First-principles data

compound	space group	method	mean bond length between the Bi site and its 6 nearest neighbours [Å]
Sc$_{6}$Bi$_{2}$PS$_{3}$	C2/m, no. 12	DFT (r2SCAN)	2.908